First-principles data

ytterbium trialuminide, film, in (311) orientation,, about 8 Å thick / DFT-r2SCAN / calculated band gap 0.00 eV
(001)-oriented Ba₂Sr₃Ca₄ surface [C2/m], 8.6 Å film / DFT-HSE06 / calculated band gap 0.00 eV
Sb₄SSeTe₄ [Cm] / HSE06@PBE / calculated band gap 0.69 eV
Rb2GeBr2I2 [I4/mmm] / DFT-HSE06 / calculated band gap 1.76 eV